Compound & System & Functional & Remark & Result \\
\hline
shorted capacitor of monoclinic (P21/c) Hf0.5Zr0.5O2 (001) between Ni(001) electrodes & 8 cation planes thick, ordered alloy, clamped to the polar phase's lattice, twofold axis a along the polar phase's long axis, fcc Ni strained to fit the film, abrupt single-domain model, at the wider of its two interfaces & r²SCAN+rVV10 & not checked against measurements & interfacial separation (outermost film cations to first electrode plane) 2.58 Å; rumpling of the electrode's first atomic plane 0.38 Å; electrode Bader charge (half nearest the interface) 0.60 e/nm²; mean magnetic moment in the electrode's first plane 0.70 μB; mean Bader charge on the outermost oxygen atoms of the film -1.25 e; greatest out-of-plane protrusion of the film's O atoms past its interfacial cation layer 1.12 Å \\
ferroelectric Pca2_1 HfO$_{2}$(001) film sandwiched between Ti-terminated TiN(111) electrodes under short-circuit conditions & 8 cation planes thick, rock-salt TiN strained to fit the film, abrupt single-domain model, polarization counted from cubic fluorite, with 1 O added for each outermost cation at its top interface, polarized away from the top interface, at the interface that the polarization points toward & r²SCAN+rVV10 & not checked against measurements & interfacial separation (outermost film cations to first electrode plane) 2.60 Å; rumpling of the electrode's first atomic plane 0.27 Å; electrode Bader charge (half nearest the interface) 3.87 e/nm²; mean Bader charge on the outermost oxygen atoms of the film -1.34 e; greatest out-of-plane protrusion of the film's O atoms past its interfacial cation layer 1.40 Å \\
shorted ferroelectric capacitor with P4mm PbZr$_{0.5}$Ti$_{0.5}$O$_{3}$(001) meeting the terminal Co plane of CoAl(001) at both interfaces & 17 cation planes thick, ending in (Zr,Ti)O2, ordered alloy, CsCl-type CoAl strained to fit the film, abrupt single-domain model, at the interface that the polarization points away from & r²SCAN+rVV10 & not checked against measurements & interfacial separation (outermost film cations to first electrode plane) 2.18 Å; rumpling of the electrode's first atomic plane 0.00 Å; electrode Bader charge (half nearest the interface) 2.18 e/nm²; mean Bader charge on the outermost oxygen atoms of the film -1.21 e; greatest out-of-plane protrusion of the film's O atoms past its interfacial cation layer 0.32 Å \\
a shorted capacitor of wurtzite Ga0.67Sc0.33N (0001) between CoAl(110) electrodes & 8 cation planes thick, ordered alloy with zigzag chains of the rarer cation, CsCl-type CoAl strained to fit the film, abrupt single-domain model, at the interface that the polarization points toward & r²SCAN+rVV10 & not checked against measurements; the electrode is strained by up to 6.6% & interfacial separation (outermost film cations to first electrode plane) 2.48 Å; rumpling of the electrode's first atomic plane 0.22 Å; electrode Bader charge (half nearest the interface) -1.75 e/nm²; mean Bader charge on the outermost nitrogen atoms of the film -1.65 e; greatest out-of-plane protrusion of the film's N atoms past its interfacial cation layer -0.62 Å \\
short-circuited TiN(111)/wz-Al$_{0.67}$Sc$_{0.33}$N(0001)/TiN(111) heterostructure with each electrode terminated by its Ti plane & 8 cation planes thick, ordered alloy with zigzag chains of the rarer cation, rock-salt TiN strained to fit the film, abrupt single-domain model, with 1/3 N removed and 1/3 O added for each outermost cation at its top interface, polarized away from the top interface, at the interface that the polarization points away from & r²SCAN+rVV10 & not checked against measurements; the electrode is strained by up to 5.6% & interfacial separation (outermost film cations to first electrode plane) 2.46 Å; rumpling of the electrode's first atomic plane 0.03 Å; electrode Bader charge (half nearest the interface) 4.40 e/nm²; mean Bader charge on the outermost nitrogen atoms of the film -2.21 e; mean Bader charge on the outermost oxygen atoms of the film -1.66 e; greatest out-of-plane protrusion of the film's N atoms past its interfacial cation layer 0.77 Å \\
ferroelectric Pca2_1 ZrO$_{2}$(001) film sandwiched between C-terminated TiC(111) electrodes under short-circuit conditions & 8 cation planes thick, rock-salt TiC strained to fit the film, single domain, polarization counted from cubic fluorite, polarity named as it started, at the interface that the polarization points toward & r²SCAN+rVV10 & not checked against measurements; the film didn't stay uniform, so its phase and any polarization are only the starting ones; an electrode reconstructed; an interface reacted; the film reconstructed here & interfacial separation (outermost film cations to first electrode plane) 1.43 Å; rumpling of the electrode's first atomic plane 1.10 Å; electrode Bader charge (half nearest the interface) -2.53 e/nm²; mean Bader charge on the outermost oxygen atoms of the film -1.30 e; greatest out-of-plane protrusion of the film's O atoms past its interfacial cation layer 1.84 Å \\
a shorted capacitor of polar (Pca21) HfO2 (001) between W(110) electrodes & 8 cation planes thick, bcc W strained to fit the film, abrupt single-domain model, polarization counted from cubic fluorite, with 1/2 O removed for each outermost cation at its top interface, polarized toward the top interface, at the interface that the polarization points away from & r²SCAN+rVV10 & not checked against measurements & interfacial separation (outermost film cations to first electrode plane) 2.78 Å; rumpling of the electrode's first atomic plane 0.23 Å; electrode Bader charge (half nearest the interface) 3.06 e/nm²; mean Bader charge on the outermost oxygen atoms of the film -1.26 e; greatest out-of-plane protrusion of the film's O atoms past its interfacial cation layer 1.46 Å \\
shorted capacitor of wurtzite Al0.67Sc0.33N (0001) on Mo(110) and under Ru(0001) & 8 cation planes thick, ordered alloy with zigzag chains of the rarer cation, bcc Mo and hcp Ru strained to fit the film, abrupt single-domain model, polarized away from the top interface, at the interface that the polarization points away from & r²SCAN+rVV10 & not checked against measurements & interfacial separation (outermost film cations to first electrode plane) 2.53 Å; rumpling of the electrode's first atomic plane 0.12 Å; electrode Bader charge (half nearest the interface) 1.94 e/nm²; mean Bader charge on the outermost nitrogen atoms of the film -1.93 e; greatest out-of-plane protrusion of the film's N atoms past its interfacial cation layer 0.67 Å \\